Calculations on Pt3AsTe (R-3m) with r²SCAN+D4 yield a calculated band gap of 0.00 eV. Calculations on Ca3Sc4Bi4 (Immm) with r²SCAN yield a volume of 29.1 Å³/atom. With r²SCAN, we obtain for Ba2SrTe3 (Immm) a formation energy of -2.08 eV/atom. With strained cells' stresses (r²SCAN), we obtain for TlGaTe2 (I4/mcm) (temperature: 600, bands: hse06, carriers: electrons, doping: 19) a longitudinal modulus, as AMSET was given it of 44 GPa. Calculations on Al5Se8 (F-43m) with r²SCAN+rVV10 yield a formation energy of -0.89 eV/atom. Calculations on Ta2Ni4Pt (C2/m) with r²SCAN yield a bulk modulus of 244 GPa. Calculations on K3NaAl4Ge12Si7 (P-43n) (temperature: 300) with Boltzmann equation in PET-MAD, on a structure that the potential relaxed and DFT didn't yield a mean lattice thermal conductivity at 300 K by the Boltzmann equation in a learned potential of 3.51 W/(m K), a lattice thermal conductivity in its best direction at 300 K by the Boltzmann equation in a learned potential of 3.51 W/(m K), a lattice thermal conductivity in its worst direction at 300 K by the Boltzmann equation in a learned potential of 3.51 W/(m K), a ratio of the best direction's lattice thermal conductivity to the worst's at 300 K by the Boltzmann equation in a learned potential of 1.00, a mean lattice thermal conductivity with one isotope of each element at 300 K by the Boltzmann equation in a learned potential of 3.58 W/(m K) and a mean width of the phonons, as a share of their frequency, at 300 K by the Boltzmann equation in a learned potential of 1.49 %. Calculations on Zn2SnS4 (I-4) with r²SCANh yield a volume of 22.4 Å³/atom. Calculations on Sc7O2N5 (P-1) with r²SCAN yield a width of the clear window above the lowest plasmon of 1.15 eV, a width of the hyperbolic range of photon energy of 0.00 eV, a chroma C* of 51, a lightness L* of 30, a redness a* of 47 and a yellowness b* of -18. With phonons at Γ and the response to a field (r²SCAN+rVV10), we obtain for stannite Cu2CdSiTe4 (I-42m) a static permittivity, as AMSET was given it of 12.5 and a polar phonon's effective energy of 19 meV. With r²SCAN with the coupling to phonons, we obtain for LiZn2GeO4 (I-42m) (spin-orbit: if heavy) a Sommerfeld coefficient γ in r2SCAN, with any correction for spin-orbit coupling of 4.20 mJ/(mol K²). Calculations on VB4 (Pnnm) with Meep, on r²SCAN yield a wire-grid extinction ratio at 365 nm of 27.0 dB and a wire-grid transmittance at 365 nm of 65 %. Calculations on CaW4C4 (I4/m) with PBEsol yield a shear modulus of 74 GPa and a Young's modulus of 199 GPa. Calculations on Bi8SiF6 (P1) with HSEsol yield a magnetic moment of 0.00 μB/atom. With DD-r²SCANH, we obtain for Be2B2O5 (Cm) an excess of the least direct gap over the band gap by DD-r2SCANH of 0.00 eV. Calculations on YScAl2O6 (P-3m1) with r²SCAN yield a magnetic moment of 0.00 μB/atom. With r²SCAN, we obtain for LiPt2Sn3 (P63/mmc) a density of 10.93 g/cm³, an energy above competing phases of 113 meV/atom, a cohesive energy of 4.26 eV/atom and a states at Fermi level of 0.32 per eV per atom. Calculations on lithium metathiogermanate (Li2GeS3) (P61) with HSE06 yield a calculated least direct gap of 3.13 eV. With r²SCAN, we obtain for MoTc4Si3 (I4/mcm) a density of 8.83 g/cm³, an energy above competing phases of 20 meV/atom, a cohesive energy of 6.01 eV/atom and a states at Fermi level of 0.77 per eV per atom. With r²SCAN, we obtain for the (201) surface plane of DyNiSb2 (P4/nmm) (spin polarization neglected) a work function of 4.47 eV. With r²SCAN, we obtain for the (110) surface plane of A15 W3Si a work function of 4.59 eV. With HSE06, we obtain for alumina (Al2O3) (Cmc21) a calculated least direct gap of 6.06 eV. Experiment gives Al2O3 (sapphire, R-3c) a band gap of 9.0 eV (300 K). With G0W0 with spin-orbit coupling, we obtain for B2AsP (I-42d) a calculated band gap of 2.01 eV. With r²SCAN, we obtain for MgWMoN4 (P2/m) a density of 8.91 g/cm³, an energy above competing phases of 35 meV/atom and a cohesive energy of 5.71 eV/atom.